ZnAlAsS in R3m, #160 | MS-B86bl | computed band gap 1.64 eV
In2Al3PAs4 in I-4m2, #119, under +2.4% shear between [001] and [100] | GGA-PBEsol | computed band gap 0.91 eV
MoSnPt2Se8 in P2/m, #10 | r2SCAN+rVV10 | computed band gap 0.00 eV
SiC in Pnnm, #58 | r2SCAN meta-GGA | computed band gap 0.54 eV; vs expt.: SiC (α (hexagonal), P63mc): band gap 2.9 eV
CuGa2Te4 in P-42m, #111 | HSE06 hybrid DFT | computed band gap 0.00 eV
Fr2CsBiH2F4 in I4/mmm, #139 | r2SCANh | computed band gap 3.05 eV
BaVBiO6 in P312 | MS-PBEl | computed band gap 1.12 eV
Ti3Os in Immm, #71 | vdW-DF2 | computed band gap 0.00 eV
MgCuO2 in Cmme, #67, +3% axial strain along [010] at fixed cross-section | PBEsol+U | computed band gap 0.00 eV
B4N2AsP in Pm, #6, under 1.5 GPa pressure | r2SCAN meta-GGA | computed band gap 0.00 eV
Ni5Sb in Cmmm, #65 | HSE06 hybrid DFT | computed band gap 0.00 eV
SnGeSi6 in R3m, #160 | DFT-LDA | computed band gap 0.20 eV
ScAl3N4 in Amm2, at 5 GPa | GGA-PBEsol | computed band gap 2.78 eV
K2PbSnSb2 in P3m1, #156 | HSE06 hybrid DFT | computed band gap 0.50 eV
BaRuRhP2 in I-4m2 | HSE03 | computed band gap 0.00 eV
BeSiSb2 in I-42d | HSE06 hybrid DFT | computed band gap 0.95 eV
NbAg4 in I4/m, #87, -3% equibiaxial strain in (001) | HSE06 hybrid DFT | computed band gap 0.00 eV
MgSn2S2Se in I4/mmm, #139 | SCAN | computed band gap 0.70 eV
Hg6SeTe5 in P3m1 | HSE06 hybrid DFT | computed band gap 0.00 eV
SrPtO3 in Imma, #74 | HISS | computed band gap 2.18 eV
IrLiIn2 in Fm-3m, #225 | BEEF-vdW | computed band gap 0.00 eV
BaSiCl4F2 in I4/mmm, #139 | B1WC | computed band gap 5.40 eV
Ga3AlN2P2 in Cm, #8 | HSE06 hybrid DFT | computed band gap 0.87 eV
AgCuF6 in R-3, #148, (11-20) in-plane biaxial strain of +2.4%, no out-of-plane cell relaxation | HSE06 hybrid DFT (remark: doubtful: two programs disagree under PBEsol) | computed band gap 2.33 eV